First-principles data

- monoclinic hafnium oxide in P2₁/c, (C_O + Cuᵢ) complex, charge -1, at a 4-fold site of O, C1 symmetry, local vibrational mode: the only one: HSE06 at r²SCAN's lattice (remark: its lab check passed, but had no case like this; may lie within the host's longitudinal optical band) harmonic wavenumber ν̃ 865 cm-1
- the reaction CCCC* → 2 C2* on Si-terminated MnP-type RhSi(011) (axes b < a < c): optB88-vdW//rev-vdW-DF2 (remark: not checked against measurements) ΔEr (each adsorbed species calculated separately) 0.97 eV
- a-SiCN:H with 39 at.% H (modeled as Si₃₆N₂₂C₂₈H₅₄), reaction Si-C + HF → Si-F + H-C of one molecule with one Si-C bond, scission of one 1.92 Å bond chosen for its low-lying transition state, with 2 N and 2 C around the attacked silicon and 1 H and 3 Si around the leaving carbon, whose other bonds lie 93°, 102° and 146° from it: r²SCAN on r²SCAN+rVV10 geometries (remark: the same calculation in r2SCAN+rVV10 missed its lab check on reaction energies; the glass is a bond-switching model) ΔEr with respect to the isolated gas molecule and the empty glass host (exothermic if < 0) -1.66 eV
- aluminum in Fm3̄m, (110) equi-biaxial tensile straining with free Poisson relaxation perpendicular to the plane: r²SCAN (remark: past the first instability in r2SCAN) minimum acoustic tensor eigenvalue ρv² under 14% biaxial strain -0.6 GPa
- NiAl(110) surface reaction H₂O(ad) + O(ad) → 2 OH(ad) (Al/Ni termination): optB88-vdW//rev-vdW-DF2 (remark: the same calculation in rev-vdW-DF2 missed its lab check) activation barrier from reactants adsorbed at infinite separation 0.27 eV
- reaction MoO₂Cl₂(g) + 5 SiH₂Cl₂(g) → MoSi₂(s) + 3 SiCl₂(g) + 6 HCl(g) + 2 H₂O(g), per MoO₂Cl₂ consumed: optB88-vdW//rev-vdW-DF2 (remark: this method missed its lab check, putting depositions too far uphill) reaction energy from total electronic energies 6.94 eV, Gibbs reaction energy at 200 °C, all gases at 1 bar each 3.82 eV, Gibbs reaction energy at 300 °C, all gases at 1 bar each 3.16 eV, Gibbs reaction energy at 400 °C, all gases at 1 bar each 2.50 eV
- substitutional S on the Si site at the Si-terminated CoSi₂(111)/Ta-terminated WC-type TaN(0001) coincidence interface, interfacial solute density of one atom per 0.86 nm², 7:12 surface cells in coincidence at 10.9°, TaN side strained by -2.2% and -2.2%: r²SCAN (remark: not checked against measurements; an idealized interface, with no sites tried inside the TaN; the conductor would break within itself first) segregation energy at the TaN fracture surface relative to substitutional solute in bulk CoSi₂ (negative if favourable) -3.25 eV
- silyl-transfer reaction Al(CH₃)₃ + SiH₄ → Al(SiH₃)(CH₃)₂ + CH₄ in the gas phase: transition-state theory with Eckart tunneling on r²SCAN-D4//ωB97X-D3(BJ) (remark: not checked against measurements) log10 of the bimolecular rate constant in cm³/(molecule·s) at 100 °C (high-pressure limit) -26.9, log10 of the bimolecular rate constant in cm³/(molecule·s) at 200 °C (high-pressure limit) -23.9, log10 of the bimolecular rate constant in cm³/(molecule·s) at 300 °C (high-pressure limit) -21.9, log10 of the bimolecular rate constant in cm³/(molecule·s) at 400 °C (high-pressure limit) -20.5
- hexagonal lanthanum oxide in P3̄m1, (N_O + v_O) complex, charge-state-specific ground-state geometry: DD-r²SCAN (remark: not checked against measurements) (0/-1) level relative to the valence band maximum 4.87 eV, shift per unit pressure of the (0/-1) defect level measured from the valence band edge, ET − EV 25 meV/GPa, rate of change with pressure of EC − ET for the (0/-1) level -22 meV/GPa
- Si(100)-(2×1) slab with one OH at the same end of every dimer in a row and one H at the opposite end, Ta atom (bonded to 5 N, and to O of the surface) of intact adsorbed Ta(NMe2)5, at a coverage of 0.85/nm²: HSE06 ΔSCF on r²SCAN+rVV10 geometries (remark: its lab check passed, but had no case like this; its calibration, in a metal, may not carry over; less sure for a transition metal in a compound) Ta 4f7/2 BE (vs. E_vac of the adsorbate-free surface, one-point calibration to experiment) 28.92 eV
- clean W(110), reaction HfCp(NMe2)3 → C11H22HfN3* + H* (by C-H scission; HfCp(NMe2)3 = (cyclopentadienyl)tris(dimethylamido)hafnium) at a full inhibitor layer of benzaldehyde (bound by benzaldehyde → C7H5O* + ½ H2; 2.0 per nm²), less one molecule per cell,, supercell area 1.48 nm², p_gas = 10 Pa: transition-state theory on optB88-vdW//r²SCAN+rVV10 (remark: not checked against measurements; an unconfirmed saddle; with estimated vibrations) base-10 logarithm of the per-site net rate in s⁻¹ at 150 °C, assuming no competing reactions 4.1, base-10 logarithm of the per-site net rate in s⁻¹ at 250 °C, assuming no competing reactions 4.1, base-10 logarithm of the per-site net rate in s⁻¹ at 350 °C, assuming no competing reactions 4.0
- beryllium–krypton neutral-atom pair in isolation, most stable electronic state found, E = 0 for the dissociated atoms: scalar-relativistic LDA (remark: not checked against measurements) interaction potential at an internuclear distance of 1.4 Å 8.232 eV, interaction potential at an internuclear distance of 1.5 Å 5.691 eV, interaction potential at an internuclear distance of 1.6 Å 4.019 eV, interaction potential at an internuclear distance of 1.8 Å 2.149 eV, interaction potential at an internuclear distance of 2 Å 1.225 eV, interaction potential at an internuclear distance of 2.2 Å 0.703 eV
- aqueous conversion of [Zr(OH)(H2O)6]³⁺ (pentagonal bipyramidal, singlet) to [Zr(OH)(H2O)7]³⁺ (dodecahedral, singlet), reaction balanced with liquid water: r²SCAN-D4/SMD//B3LYP-D4 with no outer waters (remark: not checked against measurements) standard free energy change ΔG° at 25 °C -8.6 kJ mol⁻¹
- gas-phase ion-pair formation e⁻ + GaH2(SiMe3) → GaH2⁻ + SiMe3⁺ + e⁻: PBE0-D3(BJ)//ωB97X-D3(BJ) (remark: not checked against measurements) 0 K thermochemical threshold energy 7.97 eV
- vacant O site with 2 N occupying 2 adjacent O sites, near the amorphous HfO₂/amorphous In₂O₃ interface, depth in a-HfO₂ = 2.0 Å, relative to interface 1: r²SCAN (remark: one site in one model; one charge is only metastable; the same calculation in HSE06 missed its lab check) Et − Ev (+2/+1), a-In₂O₃ 1.38 eV, Et − Ev (+2/0), a-In₂O₃ 1.40 eV, Et − Ev (+1/0), a-In₂O₃ 1.43 eV
- F on O's site in amorphous In-Zn oxide (In:Zn = 1:2), at an O site originally bonded to Zn at 1.96 Å, Zn at 2.03 Å, In at 2.06 Å, In at 2.46 Å, Fermi level at the conduction band minimum, against ½F2 and ½O2: HSE06 (relaxed in HSE06) (remark: a learned potential made the glass; not checked against measurements; one site in one model) energy of formation for charge state -1 -0.05 eV